First-principles data

compound & symmetry & functional & net magnetic moment [μB per atom] & measured \\
\hline
Y₂Co₂Ga₃ & C2/m & r2SCAN & 0.00 & - \\
NbFeSn & F4̄3m & r2SCAN & 0.33 & - \\
InMo4Se8 & F-43m & r2SCAN & 0.08 & - \\
Rb2UPo3 & C2/m & r2SCAN+rVV10 & 0.00 & - \\
KCuRu₂O₈ & R3̄ & r2SCAN & 0.17 & - \\
Ba₁₂In₃O₄ & Im3̄ & r2SCAN+rVV10 & 0.00 & - \\
MgNbCo₂ & Fm3̄m & r2SCAN & 0.00 & - \\
Sc₂GaGe & Amm2 & r2SCAN & 0.00 & - \\
La₂ZnIn & P4/mmm & r2SCAN & 0.00 & - \\
NbMnRh14 & P4/mmm & r2SCAN & 0.00 & - \\
Sr₃LaCo₂O₈ & Cm & r2SCAN+U & 0.00 & La0.5Sr1.5CoO4 (alloy, K2NiF4 type, I4/mmm): saturation moment per atom = 0.071 μB (extrapolated to 0 K, vibrating sample magnetometer) \\
Rh₂CrSn & I4/mmm & r2SCAN & 0.00 & - \\